formula	space group	system	theory	result
Ge3SiO8	Cmmm	Sb at the Si position, 1 out of 4	DFT-r2SCAN	calculated widest DOS gap near the Fermi level EF 2.355 eV; calculated ε(lowest unoccupied) − ε(highest occupied) 0.000 eV
Ge7SeTe6	R3	neutral Ge-site vacancy (site 3 of 3), relative to the pure elements, supercell of 28 atoms	DFT-r2SCAN	formation enthalpy 0.3 eV
BaPtSi3	I4mm	(100) surface, 6.6 Å film	DFT-PBEsol	surface energy 1.0 J m⁻²
LaLuO3	Pnma	(001) surface, 5.8 Å film	PET-OMat-S (machine-learned potential)	surface energy 1.1 J m⁻²